Th3P4-type La₃S₄, S-site Br (Br(S)), 1-in-16 replacement
functional: r2SCAN-L
remark: doubtful: the average over energy may be far from the value at the Fermi level itself, and can even change the other way
density of electronic states g(E) within roughly 0.4 eV on either side of the Fermi level: 0.716 states/eV per atom

(100) Cu₂SnS₃ surface [Cmc2₁], slab thickness = 11.4 Å
functional: GGA-PBEsol
electron affinity: 4.59 eV

Mg2Cd3Se2Te3 [Cm], Bi substituting for Te (site 2 of 3), 1 in 9
functional: HSE
remark: doubtful: it includes the strain energy of another functional's geometry
substitution energy: 2.49 eV

Pd₄Ni [I4/m]
functional: GGA-PBEsol
density of electronic states g(E) within roughly 0.4 eV on either side of the Fermi level: 1.542 states/eV per atom
spin polarisation near the Fermi level: -38.74 %
highest spin moment of any atom: 0.936 Bohr magnetons